Calculated properties

hybrid DFT (HSE06) predicts that O_i near the m-ZrO$_2$(001)/a-SiO$_2$ interface (2.4 Å into the monoclinic ZrO2 from interface 1, bonded to 1 O at charge +2, bonded to 1 Si + 1 Zr at charge -2) (remark: one site in one model; the defect moves or rebonds away from this site; this method missed its lab check; includes rebonding) has a mass-weighted atomic displacement on charge capture or emission, ΔQ (0/-2) of 10.3 amu^½ Å.

DFT (r2SCAN) gives oxygen at a substitutional site paired with beryllium at a substitutional site in diamond (carbon) (net spin 1 μB at charge +1 and 0 μB at charge 0) a mass-weighted structural difference ΔQ = (Σ m$_i$ ΔR_i²)^½ between charge states +1 and 0 of 0.40 amu^½ Å and a maximum atomic displacement between charge states +1 and 0 of 0.08 Å.

HSE06+D3(BJ) gives an S vacancy near the interface of amorphous HfO$_2$ on single-layer MoS$_2$ (1.5 Å into the monolayer MoS2 from interface 2, at a site bonded to 3 Mo) (remark: one site in one model; this method missed its lab check) a mass-weighted atomic displacement on charge capture or emission, ΔQ (+1/0) of 1.8 amu^½ Å.

DFT (r2SCAN) predicts that vanadium incorporated on the hafnium sublattice in hafnon (hafnium(IV) silicate) (net spin 1 μB at charge 0 and 2 μB at charge -1) has a mass-weighted structural difference ΔQ = (Σ m$_i$ ΔR_i²)^½ between charge states 0 and -1 of 2.46 amu^½ Å and a maximum atomic displacement between charge states 0 and -1 of 0.33 Å.

DD-r2SCAN gives zinc incorporated on the silicon sublattice in zinc-blende Si$_{0.5}$Ge$_{0.5}$ (an ordered alloy, net spin 2 μB at charge 0 and 1 μB at charge -1) (remark: the spin is unsure; depends on the cell's size) a mass-weighted structural difference ΔQ = (Σ m$_i$ ΔR_i²)^½ between charge states 0 and -1 of 1.04 amu^½ Å and a maximum atomic displacement between charge states 0 and -1 of 0.05 Å.

DFT (r2SCAN) gives Hg on Mg's site in MgO (Fm-3m) (net spin 2 μB at charge +2 and 1 μB at charge +1) (remark: one charge would lose its carrier to a band) a mass-weighted structural difference ΔQ = (Σ m$_i$ ΔR_i²)^½ between charge states +2 and +1 of 1.04 amu^½ Å and a maximum atomic displacement between charge states +2 and +1 of 0.12 Å.

DFT (r2SCAN) gives oxygen at an interstitial site paired with nitrogen at an interstitial site in elemental silicon (net spin 1 μB at charge 0 and 0 μB at charge -1) (remark: one charge is never the lowest (negative U)) a mass-weighted structural difference ΔQ = (Σ m$_i$ ΔR_i²)^½ between charge states 0 and -1 of 2.15 amu^½ Å and a maximum atomic displacement between charge states 0 and -1 of 0.28 Å.

hybrid DFT (HSE06) predicts that an arsenic-site vacancy in aluminium arsenide (net spin 0 μB at charge +1 and 1 μB at charge 0) (remark: one charge is never the lowest (negative U)) has a mass-weighted structural difference ΔQ = (Σ m$_i$ ΔR_i²)^½ between charge states +1 and 0 of 5.00 amu^½ Å and a maximum atomic displacement between charge states +1 and 0 of 0.30 Å.

hybrid DFT (HSE06) gives In-for-Si substitution near the interface of a-SiO$_2$ capping a-InGaZnO$_4$ (model 2) (3.0 Å into the amorphous SiO2 from interface 1, at a site bonded to 4 O) (remark: one site in one model; a metastable level; involves a charge at which the stack's own anions bond to each other; this method missed its lab check; includes rebonding) a mass-weighted atomic displacement on charge capture or emission, ΔQ (+1/0) of 8.1 amu^½ Å.

DD-r2SCAN predicts that interstitial N in HfZrO4 (Pc) (net spin 1 μB at charge +4 and 0 μB at charge +3, in a metastable form at charge +4) (remark: one charge is never the lowest (negative U)) has a mass-weighted structural difference ΔQ = (Σ m$_i$ ΔR_i²)^½ between charge states +4 and +3 of 3.34 amu^½ Å and a maximum atomic displacement between charge states +4 and +3 of 0.16 Å.

DFT (r2SCAN) predicts that gold incorporated on the gallium sublattice in monoclinic gallium sesquioxide (on the Ga site with 6 O neighbours at a mean 2.00 Å, net spin 0 μB at charge 0 and 1 μB at charge -1) has a mass-weighted structural difference ΔQ = (Σ m$_i$ ΔR_i²)^½ between charge states 0 and -1 of 2.48 amu^½ Å and a maximum atomic displacement between charge states 0 and -1 of 0.22 Å.

HISS predicts that a vacancy of Ge in rutile GeO2 (P42/mnm) (net spin 2 μB at charge 0 and 1 μB at charge -1) (remark: the same atoms are lower as another defect) has a mass-weighted structural difference ΔQ = (Σ m$_i$ ΔR_i²)^½ between charge states 0 and -1 of 2.48 amu^½ Å and a maximum atomic displacement between charge states 0 and -1 of 0.18 Å.

hybrid DFT (HSE06) predicts that antimony incorporated on the indium sublattice in indium monophosphide (net spin 1 μB at charge +1 and 0 μB at charge 0) has a mass-weighted structural difference ΔQ = (Σ m$_i$ ΔR_i²)^½ between charge states +1 and 0 of 1.83 amu^½ Å and a maximum atomic displacement between charge states +1 and 0 of 0.10 Å.

HISS gives Fe on Ga's site next to interstitial N in wurtzite GaN (P63mc) (net spin 3 μB at charge +1 and 4 μB at charge 0, in a metastable form at charge +1) (remark: may be a broken-symmetry spin state) a mass-weighted structural difference ΔQ = (Σ m$_i$ ΔR_i²)^½ between charge states +1 and 0 of 1.53 amu^½ Å and a maximum atomic displacement between charge states +1 and 0 of 0.09 Å.

DD-r2SCAN predicts that arsenic incorporated on the oxygen sublattice in monoclinic zirconium(IV) oxide (P2$_1$/c, no. 14) (on the O site with 4 Zr neighbours at a mean 2.21 Å, net spin 0 μB at charge +5 and 1 μB at charge +4, in a metastable form at charge +5) (remark: it has rearranged away from the named sites; one charge is never the lowest (negative U); an unsure charge correction) has a mass-weighted structural difference ΔQ = (Σ m$_i$ ΔR_i²)^½ between charge states +5 and +4 of 7.30 amu^½ Å and a maximum atomic displacement between charge states +5 and +4 of 0.60 Å.

DD-r2SCAN predicts that Ni on Al's site in α-Al2O3 (R-3c) (net spin 1 μB at charge 0 and 2 μB at charge -1) has a mass-weighted structural difference ΔQ = (Σ m$_i$ ΔR_i²)^½ between charge states 0 and -1 of 1.44 amu^½ Å and a maximum atomic displacement between charge states 0 and -1 of 0.13 Å.

DFT (r2SCAN) predicts that tin incorporated on the silicon sublattice paired with fluorine incorporated on the oxygen sublattice in low quartz (silicon(IV) oxide) (net spin 0 μB at charge +1 and 1 μB at charge 0, in a metastable form at charge +1) (remark: it has rearranged away from the named sites) has a mass-weighted structural difference ΔQ = (Σ m$_i$ ΔR_i²)^½ between charge states +1 and 0 of 7.75 amu^½ Å and a maximum atomic displacement between charge states +1 and 0 of 0.59 Å.

DD-r2SCAN gives interstitial carbon paired with sulfur incorporated on the carbon sublattice in 4H-carborundum (on the quasi-cubic site of C, net spin 1 μB at charge +3 and 0 μB at charge +2, in a metastable form at charge +2) (remark: the pair isn't bound at some charges) a mass-weighted structural difference ΔQ = (Σ m$_i$ ΔR_i²)^½ between charge states +3 and +2 of 2.14 amu^½ Å and a maximum atomic displacement between charge states +3 and +2 of 0.47 Å.

hybrid DFT (HSE06) gives interstitial C in zinc-blende GaAs (F-43m) (net spin 1 μB at charge +1 and 2 μB at charge 0, in a metastable form at charge +1) (remark: the spin is unsure) a mass-weighted structural difference ΔQ = (Σ m$_i$ ΔR_i²)^½ between charge states +1 and 0 of 1.63 amu^½ Å and a maximum atomic displacement between charge states +1 and 0 of 0.06 Å.

hybrid DFT (HSE06) gives oxygen interstitial near the interface between orthorhombic Hf$_{0.5}$Zr$_{0.5}$O$_2$(100) and amorphous SiO$_2$ (0.8 Å into the amorphous SiO2 from interface 2, bonded to 1 O + 1 Si at charge +2, bonded to 1 Hf + 2 Si at charge -2) (remark: one site in one model; not converged with the cell's size; this method missed its lab check; includes rebonding) a mass-weighted atomic displacement on charge capture or emission, ΔQ (0/-2) of 14.7 amu^½ Å.

hybrid DFT (HSE06) gives a vacancy of In next to a vacancy of O in bixbyite In2O3 (Ia-3) (on the In site with 6 O neighbours at a mean 2.19 Å, net spin 1 μB at charge +2 and 0 μB at charge +1) (remark: one charge is never the lowest (negative U)) a mass-weighted structural difference ΔQ = (Σ m$_i$ ΔR_i²)^½ between charge states +2 and +1 of 3.42 amu^½ Å and a maximum atomic displacement between charge states +2 and +1 of 0.13 Å.

hybrid DFT (HSE06) gives V_N near the Al$_{0.5}$Ga$_{0.5}$N/GaN(0001) interface, with the Al$_{0.5}$Ga$_{0.5}$N pseudomorphic (4.2 Å into the GaN from interface 1, the Ga face, (0001), of GaN against Al0.5Ga0.5N, at a site bonded to 4 Ga) (remark: one site in one model; this method missed its lab check) a mass-weighted atomic displacement on charge capture or emission, ΔQ (+3/+1) of 7.6 amu^½ Å.

HISS gives Zn on Al's site next to interstitial H in wurtzite AlN (P63mc) (net spin 1 μB at charge +1 and 0 μB at charge 0) a mass-weighted structural difference ΔQ = (Σ m$_i$ ΔR_i²)^½ between charge states +1 and 0 of 1.67 amu^½ Å and a maximum atomic displacement between charge states +1 and 0 of 0.16 Å.

DFT (r2SCAN) predicts that iridium incorporated on the titanium sublattice in tetragonal strontium titanium trioxide (net spin 3 μB at charge +2 and 2 μB at charge +1) (remark: depends on the cell's size; may include a distortion of the host itself) has a mass-weighted structural difference ΔQ = (Σ m$_i$ ΔR_i²)^½ between charge states +2 and +1 of 1.59 amu^½ Å and a maximum atomic displacement between charge states +2 and +1 of 0.07 Å.

hybrid DFT (HSE06) predicts that V_Ga near the SiO$_2$/GaN(1$\bar{1}$00) interface (1.5 Å into the GaN from interface 2, at a site bonded to 4 N) (remark: one site in one model; the defect moves or rebonds away from this site; this method missed its lab check) has a mass-weighted atomic displacement on charge capture or emission, ΔQ (+3/+1) of 8.4 amu^½ Å.

hybrid DFT (HSE06) predicts that interstitial H near the interface of nitrided SiO2 on 4H-SiC(11-20) (1.4 Å into the amorphous SiO2 from interface 1, bonded to 1 N at charge +1, bonded to 1 Si at charge -1) (remark: one site in one model; its depth differs with its charge; this method missed its lab check; includes rebonding) has a mass-weighted atomic displacement on charge capture or emission, ΔQ (+1/-1) of 5.8 amu^½ Å.